compound  space group  system  theory  remark  result
BF2  P21/c  -  PBE0  -  calculated band gap 7.58 eV
Cu4Zr2Se3S3  Cm  -  DFT (PBEsol)  -  volume 19.3 Å³/atom
Mg3HgS4  P-43m  +3% biaxial strain in the (110) plane  vdW-DF-cx  -  energy relative to the unstrained cell 11.81 meV/atom; mean in-plane stress, positive in tension 2.658 GPa
Cs2Sr2PAs  P4mm  -  DFT (r2SCAN)  -  lattice constant a 5.424 Å; lattice constant c 8.215 Å; density 3.757 g/cm³; mean distance to the nearest neighbour 3.253 Å; mean distance from As to its 4 nearest neighbours 3.126 Å
Ta6Ni3Pt  Amm2  -  EAM (force field)  -  highest zone-centre vibration of the computed cell 201.2 cm⁻¹; energy of mixing from Ta3Ni2 and Ta3Pt2 in the I4/mmm structure -11.42 meV/atom
KAlGeO4  I-4  -  DFT (r2SCAN)  without LO-TO splitting  top optical phonon 936 cm-1
CdSc2Se4  P-42m  in the unit cell of CdGa2Se4  hybrid DFT (HSE06)  -  calculated band gap 2.45 eV
AlBNP  Pmm2  -  r²SCAN+D4  -  calculated band gap 0.00 eV
Cd4SSeTe2  I-42m  -  revPBE0  -  volume 31.7 Å³/atom
Mo4CoP  I422  -  DFT (r2SCAN)  -  resistivity from phonons at 300 K (in the basal plane) 145.6 μΩ cm; resistivity from phonons at 300 K (along c) 122.8 μΩ cm; electron-phonon coupling constant λ 0.802; electrons' mean free path at 300 K 1.500 nm
LaCeIr2Ga6  Amm2  -  DFT (r2SCAN)  -  lattice constant a 6.069 Å; lattice constant b 6.074 Å; lattice constant c 10.55 Å; density 9.240 g/cm³; mean distance to the nearest neighbour 2.597 Å; shortest distance from La to its first shell of neighbours 3.192 Å
Ca3Cd2  Immm  -  hybrid DFT (HSE06)  -  calculated band gap 0.00 eV
MgCd3S4  R3m  -  hybrid DFT (HSE06)  -  calculated smallest direct gap 2.451 eV
Ag5Pb  R32  -  DFT (r2SCAN)  -  volume 19.0 Å³/atom
Cs2RbI3  P-3m1  in the unit cell of Cs2RbBr3  hybrid DFT (HSE06)  -  calculated smallest direct gap 5.256 eV
LiMoOsAl  F-43m  biaxially strained by -1.2% in the (001) plane  MS0  -  volume 13.4 Å³/atom
TaW3  P4/nmm  -  optB86b-vdW  -  density of states within about 0.2 eV of the Fermi level 0.330 states/eV per atom
InTiAl2Sb4  I-4  -  vdW-DF2  -  energy of formation -0.17 eV/atom
YNiMnZn  R3m  -  hybrid DFT (HSE06)  -  lowest optical phonon at the zone centre (negative if imaginary) 93.24 cm⁻¹
PtRh3  P4/mmm  -  DFT (PBEsol)  -  energy of formation -0.02 eV/atom
MgCdSeS  I4_1md  -  DFT (r2SCAN)  -  calculated smallest direct gap 1.655 eV
ScAsO4  P2/c  -  DFT (r2SCAN)  -  density 4.939 g/cm³; mean distance to the nearest neighbour 1.843 Å; lattice constant a 4.674 Å; lattice constant b 5.387 Å; lattice constant c 4.928 Å; β of the conventional cell 94.83 °
CaCdAsH  P6_3mc  -  DFT (PBEsol)  -  calculated band gap 1.05 eV
rock-salt PbSe  Fm-3m  +0.5% biaxial strain in the (110) plane  vdW-DF-cx  -  energy relative to the unstrained cell 0.463 meV/atom; mean in-plane stress, positive in tension 0.491 GPa